| compound | symmetry | case | method | remark | result |
|---|---|---|---|---|---|
| CaLaCuSe2S | No. 63 | electrons as charge carriers | r2SCAN + spin-orbit coupling | - | Seebeck coefficient at 600 K (doping 1e+18 per cm³) -566 μV/K; Seebeck coefficient at 600 K (doping 1e+19 per cm³) -368 μV/K; Seebeck coefficient at 600 K (doping 1e+20 per cm³) -180 μV/K; Seebeck coefficient at 600 K (doping 1e+21 per cm³) -50 μV/K |
| CoAsS | No. 29 | holes | HSE06 + spin-orbit coupling | - | Seebeck coefficient at 600 K (doping 1e+18 per cm³) 688 μV/K; Seebeck coefficient at 600 K (doping 1e+19 per cm³) 490 μV/K; Seebeck coefficient at 600 K (doping 1e+20 per cm³) 296 μV/K; Seebeck coefficient at 600 K (doping 1e+21 per cm³) 128 μV/K |
| Ca2Zn2As3 | No. 12 | holes | HSE06 + spin-orbit coupling | - | Seebeck coefficient at 600 K (doping 1e+18 per cm³) 555 μV/K; Seebeck coefficient at 600 K (doping 1e+19 per cm³) 358 μV/K; Seebeck coefficient at 600 K (doping 1e+20 per cm³) 164 μV/K; Seebeck coefficient at 600 K (doping 1e+21 per cm³) 28 μV/K |
| C4H12N12Na2O6 | C2/m | holes | HSE06 + spin-orbit coupling | - | Seebeck coefficient at 600 K (doping 1e+18 per cm³) 742 μV/K; Seebeck coefficient at 600 K (doping 1e+19 per cm³) 543 μV/K; Seebeck coefficient at 600 K (doping 1e+20 per cm³) 344 μV/K; Seebeck coefficient at 600 K (doping 1e+21 per cm³) 142 μV/K |
| Ag2CdSnTe3S | Cm | holes | r2SCAN + spin-orbit coupling | The undoped crystal's own electrons and holes change the coefficient by 10 μV/K or more up to 10¹⁸ per cm³ at 300 K, up to 10¹⁹ at 600 K and up to 10²⁰ at 900 K, and the second set's often at heavier doping and lower temperature too. Those values, of which some even have their sign reversed, hang on the gap, and on giving electrons and holes the same relaxation time. r2SCAN usually makes a gap too narrow. HSE06 gives these bands a gap of 0.57 eV | Seebeck coefficient at 600 K (doping 1e+18 per cm³) -41 μV/K; Seebeck coefficient at 600 K (doping 1e+19 per cm³) 290 μV/K; Seebeck coefficient at 600 K (doping 1e+20 per cm³) 208 μV/K; Seebeck coefficient at 600 K (doping 1e+21 per cm³) 96 μV/K |
| anti-K2NiF4-type Sr4Sb2O | - | holes | HSE06 + spin-orbit coupling | - | Seebeck coefficient at 600 K (doping 1e+18 per cm³) 544 μV/K; Seebeck coefficient at 600 K (doping 1e+19 per cm³) 349 μV/K; Seebeck coefficient at 600 K (doping 1e+20 per cm³) 169 μV/K; Seebeck coefficient at 600 K (doping 1e+21 per cm³) 43 μV/K |
| PbS3 | No. 11 | electrons as charge carriers | r2SCAN + spin-orbit coupling | The undoped crystal's own electrons and holes change the coefficient by 10 μV/K or more up to 10¹⁸ per cm³ at 600 K and up to 10¹⁹ at 900 K, and the second set's often at heavier doping and lower temperature too. Those values hang on the gap, and on giving electrons and holes the same relaxation time. r2SCAN usually makes a gap too narrow. HSE06 gives these bands a gap of 0.60 eV | Seebeck coefficient at 600 K (doping 1e+18 per cm³) -259 μV/K; Seebeck coefficient at 600 K (doping 1e+19 per cm³) -308 μV/K; Seebeck coefficient at 600 K (doping 1e+20 per cm³) -145 μV/K; Seebeck coefficient at 600 K (doping 1e+21 per cm³) -52 μV/K |
| BaTi4O9 | No. 59 | electrons as charge carriers | r2SCAN + spin-orbit coupling | - | Seebeck coefficient at 600 K (doping 1e+18 per cm³) -717 μV/K; Seebeck coefficient at 600 K (doping 1e+19 per cm³) -519 μV/K; Seebeck coefficient at 600 K (doping 1e+20 per cm³) -322 μV/K; Seebeck coefficient at 600 K (doping 1e+21 per cm³) -142 μV/K |
| RhPSe | No. 198 | electrons as charge carriers | HSE06 + spin-orbit coupling | - | Seebeck coefficient at 600 K (doping 1e+18 per cm³) -796 μV/K; Seebeck coefficient at 600 K (doping 1e+19 per cm³) -598 μV/K; Seebeck coefficient at 600 K (doping 1e+20 per cm³) -400 μV/K; Seebeck coefficient at 600 K (doping 1e+21 per cm³) -212 μV/K |
| Ag3AsO4 | No. 218 | electrons as charge carriers | r2SCAN + spin-orbit coupling | The undoped crystal's own electrons and holes change the coefficient by 10 μV/K or more up to 10¹⁹ per cm³ at 300 K, up to 10¹⁹ at 600 K and up to 10²⁰ at 900 K, and the second set's often at heavier doping and lower temperature too. Those values hang on the gap, and on giving electrons and holes the same relaxation time. r2SCAN usually makes a gap too narrow. HSE06 gives these bands a gap of 1.23 eV | Seebeck coefficient at 600 K (doping 1e+18 per cm³) -83 μV/K; Seebeck coefficient at 600 K (doping 1e+19 per cm³) -92 μV/K; Seebeck coefficient at 600 K (doping 1e+20 per cm³) -81 μV/K |
| C4H5ON2I | No. 2 | holes | HSE06 + spin-orbit coupling | - | Seebeck coefficient at 600 K (doping 1e+18 per cm³) 719 μV/K; Seebeck coefficient at 600 K (doping 1e+19 per cm³) 521 μV/K; Seebeck coefficient at 600 K (doping 1e+20 per cm³) 323 μV/K; Seebeck coefficient at 600 K (doping 1e+21 per cm³) 131 μV/K |
| Ba3Ta2S8 | No. 10 | holes | r2SCAN + spin-orbit coupling | The undoped crystal's own electrons and holes change the coefficient by 10 μV/K or more up to 10¹⁸ per cm³ at 900 K, and the second set's often at heavier doping and lower temperature too. Those values hang on the gap, and on giving electrons and holes the same relaxation time. r2SCAN usually makes a gap too narrow. HSE06 gives these bands a gap of 1.36 eV | Seebeck coefficient at 600 K (doping 1e+18 per cm³) 590 μV/K; Seebeck coefficient at 600 K (doping 1e+19 per cm³) 393 μV/K; Seebeck coefficient at 600 K (doping 1e+20 per cm³) 205 μV/K; Seebeck coefficient at 600 K (doping 1e+21 per cm³) 87 μV/K |
| Ca5Si2N6 | No. 12 | holes | r2SCAN + spin-orbit coupling | - | Seebeck coefficient at 600 K (doping 1e+18 per cm³) 713 μV/K; Seebeck coefficient at 600 K (doping 1e+19 per cm³) 515 μV/K; Seebeck coefficient at 600 K (doping 1e+20 per cm³) 318 μV/K; Seebeck coefficient at 600 K (doping 1e+21 per cm³) 134 μV/K |
| SrCaTeSe | No. 160 | holes | HSE06 + spin-orbit coupling | - | Seebeck coefficient at 600 K (doping 1e+18 per cm³) 503 μV/K; Seebeck coefficient at 600 K (doping 1e+19 per cm³) 310 μV/K; Seebeck coefficient at 600 K (doping 1e+20 per cm³) 150 μV/K; Seebeck coefficient at 600 K (doping 1e+21 per cm³) 59 μV/K |
| BaSrGa4O8 | No. 44 | holes | HSE06 + spin-orbit coupling | - | Seebeck coefficient at 600 K (doping 1e+18 per cm³) 827 μV/K; Seebeck coefficient at 600 K (doping 1e+19 per cm³) 629 μV/K; Seebeck coefficient at 600 K (doping 1e+20 per cm³) 431 μV/K; Seebeck coefficient at 600 K (doping 1e+21 per cm³) 239 μV/K |
| AgPSe | No. 62 | holes | HSE06 + spin-orbit coupling | - | Seebeck coefficient at 600 K (doping 1e+18 per cm³) -53 μV/K; Seebeck coefficient at 600 K (doping 1e+19 per cm³) -26 μV/K; Seebeck coefficient at 600 K (doping 1e+20 per cm³) 99 μV/K; Seebeck coefficient at 600 K (doping 1e+21 per cm³) 48 μV/K |
| monoclinic Li2ZrO3 | C2/c | electrons | HSE06 + spin-orbit coupling | - | Seebeck coefficient at 600 K (doping 1e+18 per cm³) -586 μV/K; Seebeck coefficient at 600 K (doping 1e+19 per cm³) -389 μV/K; Seebeck coefficient at 600 K (doping 1e+20 per cm³) -208 μV/K; Seebeck coefficient at 600 K (doping 1e+21 per cm³) -95 μV/K |
| VRuAs | No. 216 | holes | r2SCAN + spin-orbit coupling | The undoped crystal's own electrons and holes change the coefficient by 10 μV/K or more up to 10¹⁹ per cm³ at 600 K and up to 10²⁰ at 900 K, and the second set's often at heavier doping and lower temperature too. Those values, of which some even have their sign reversed, hang on the gap, and on giving electrons and holes the same relaxation time. r2SCAN usually makes a gap too narrow. HSE06 gives these bands a gap of 1.08 eV | Seebeck coefficient at 600 K (doping 1e+18 per cm³) 38 μV/K; Seebeck coefficient at 600 K (doping 1e+19 per cm³) 418 μV/K; Seebeck coefficient at 600 K (doping 1e+20 per cm³) 335 μV/K; Seebeck coefficient at 600 K (doping 1e+21 per cm³) 156 μV/K |
| Cu2InAlSe2S2 | No. 5 | electrons as charge carriers | HSE06 + spin-orbit coupling | - | Seebeck coefficient at 600 K (doping 1e+18 per cm³) -365 μV/K; Seebeck coefficient at 600 K (doping 1e+19 per cm³) -181 μV/K; Seebeck coefficient at 600 K (doping 1e+20 per cm³) -58 μV/K |
| ordered BaSe0.25S0.75 | No. 65 | electrons as charge carriers | HSE06 + spin-orbit coupling | - | Seebeck coefficient at 600 K (doping 1e+18 per cm³) -588 μV/K; Seebeck coefficient at 600 K (doping 1e+19 per cm³) -391 μV/K; Seebeck coefficient at 600 K (doping 1e+20 per cm³) -201 μV/K; Seebeck coefficient at 600 K (doping 1e+21 per cm³) -63 μV/K |
| RuC4O4 | No. 72 | holes | r2SCAN + spin-orbit coupling | - | Seebeck coefficient at 600 K (doping 1e+18 per cm³) 734 μV/K; Seebeck coefficient at 600 K (doping 1e+19 per cm³) 535 μV/K; Seebeck coefficient at 600 K (doping 1e+20 per cm³) 337 μV/K; Seebeck coefficient at 600 K (doping 1e+21 per cm³) 138 μV/K |
| HgCdSeS | No. 160 | holes | HSE06 + spin-orbit coupling | - | Seebeck coefficient at 600 K (doping 1e+18 per cm³) 540 μV/K; Seebeck coefficient at 600 K (doping 1e+19 per cm³) 354 μV/K; Seebeck coefficient at 600 K (doping 1e+20 per cm³) 188 μV/K; Seebeck coefficient at 600 K (doping 1e+21 per cm³) 77 μV/K |
| rhombohedral As2Te3 | - | electrons as charge carriers | r2SCAN + spin-orbit coupling | The undoped crystal's own electrons and holes change the coefficient by 10 μV/K or more up to 10¹⁸ per cm³ at 300 K, up to 10¹⁹ at 600 K and up to 10²⁰ at 900 K, and the second set's often at heavier doping and lower temperature too. Those values hang on the gap, and on giving electrons and holes the same relaxation time. r2SCAN usually makes a gap too narrow. HSE06 gives these bands a gap of 0.38 eV | Seebeck coefficient at 600 K (doping 1e+18 per cm³) -91 μV/K; Seebeck coefficient at 600 K (doping 1e+19 per cm³) -236 μV/K; Seebeck coefficient at 600 K (doping 1e+20 per cm³) -178 μV/K; Seebeck coefficient at 600 K (doping 1e+21 per cm³) -91 μV/K |
| Al4TiO8 | C2/m | holes | HSE06 + spin-orbit coupling | The holes are so heavy that they may hop rather than move in bands, which the calculation assumes | Seebeck coefficient at 600 K (doping 1e+18 per cm³) 806 μV/K; Seebeck coefficient at 600 K (doping 1e+19 per cm³) 607 μV/K; Seebeck coefficient at 600 K (doping 1e+20 per cm³) 409 μV/K; Seebeck coefficient at 600 K (doping 1e+21 per cm³) 213 μV/K |